DFT results

When bis(ethylcyclopentadienyl)ruthenium adsorbed on a full inhibitor layer of methanesulfonic acid (bound by MeSO3H + OH* → CH3SO3* + H2O; 3.4 per nm²), less one molecule per cell, on amorphous SiO2 surface bearing 4.1 OH groups per nm² (surface cell area 1.45 nm²) is calculated with transition-state theory on rev-vdW-DF2//r²SCAN+rVV10 (remark: not checked against measurements; one patch of a glass that a learned potential made; the slab has a lower form; with estimated vibrations), the Arrhenius E_a for molecular desorption at 250 °C is 0.68 eV, the decadic logarithm of the molecular desorption rate constant in s⁻¹ at 150 °C is 10.2, the decadic logarithm of the molecular desorption rate constant in s⁻¹ at 250 °C is 11.7 and the decadic logarithm of the molecular desorption rate constant in s⁻¹ at 350 °C is 12.8.

When imidazole adsorbed on non-crystalline Si3N4 with 4.3 surface NH2 and 4.3 surface NH per square nanometer (surface cell area 1.16 nm²) is calculated with transition-state theory on HSE06-D3(BJ)//r²SCAN+rVV10 (remark: not checked against measurements; one patch of a glass that a learned potential made; the slab has a lower form), the Arrhenius E_a for molecular desorption at 250 °C is 0.91 eV, the decadic logarithm of the molecular desorption rate constant in s⁻¹ at 150 °C is 6.2, the decadic logarithm of the molecular desorption rate constant in s⁻¹ at 250 °C is 8.3, the decadic logarithm of the molecular desorption rate constant in s⁻¹ at 350 °C is 9.7 and the decadic logarithm of the molecular desorption rate constant in s⁻¹ at 450 °C is 10.7.

We ran transition-state theory on rev-vdW-DF2//r²SCAN+rVV10 on tetrakis(dimethylamido)hafnium adsorbed on a full inhibitor layer of chlorotrimethylsilane (bound by SiMe3Cl → SiC3H8Cl* + ½ H2; 1.9 per nm²), less one molecule per cell, on pristine Ru(0001) (surface cell area 1.57 nm²) (remark: not checked against measurements; the inhibitors move aside, over an unknown barrier; the reference layer relaxed to a lower form; with estimated vibrations) and found that its Arrhenius E_a for molecular desorption at 250 °C is 1.70 eV, its decadic logarithm of the molecular desorption rate constant in s⁻¹ at 150 °C is 3.3, its decadic logarithm of the molecular desorption rate constant in s⁻¹ at 250 °C is 7.2 and its decadic logarithm of the molecular desorption rate constant in s⁻¹ at 350 °C is 9.8.

We ran transition-state theory on r²SCAN+rVV10 on HfCl4 adsorbed on a full inhibitor layer of acetic acid (bound by AcOH + OH* → C2H3O2* + H2O; 5.4 per nm²), less one molecule per cell, on amorphous Al2O3 surface bearing 7.2 OH groups per nm² (surface cell area 1.11 nm²) (remark: not checked against measurements; one patch of a glass that a learned potential made; the reference layer relaxed to a lower form; the slab has a lower form; with estimated vibrations) and found that its Arrhenius E_a for molecular desorption at 250 °C is 1.75 eV, its log10 of the frequency factor for molecular desorption in s⁻¹ at 250 °C is 18.2, its decadic logarithm of the molecular desorption rate constant in s⁻¹ at 150 °C is -2.7, its decadic logarithm of the molecular desorption rate constant in s⁻¹ at 250 °C is 1.3 and its decadic logarithm of the molecular desorption rate constant in s⁻¹ at 350 °C is 4.0.

We ran transition-state theory on optB88-vdW//r²SCAN+rVV10 on HfCl4 adsorbed on a full inhibitor layer of 2,2,6,6-tetramethyl-3,5-heptanedione (enol) (bound by Hthd → C11H19O2* + ½ H2; 1.3 per nm²) on pristine W(110) (surface cell area 1.48 nm²) (remark: not checked against measurements; it binds more strongly between the inhibitors; rates may be too high at low temperature; with estimated vibrations) and found that its Arrhenius E_a for molecular desorption at 250 °C is 0.55 eV, its decadic logarithm of the molecular desorption rate constant in s⁻¹ at 150 °C is 9.8, its decadic logarithm of the molecular desorption rate constant in s⁻¹ at 250 °C is 11.1 and its decadic logarithm of the molecular desorption rate constant in s⁻¹ at 350 °C is 12.0.